NiMo [P-6m2], on the lattice of NiFe / WC / net magnetization 0.00 μ_B/atom
MnPd6Ni5 [P4/mmm] / PBE / net magnetization 0.80 μ_B/atom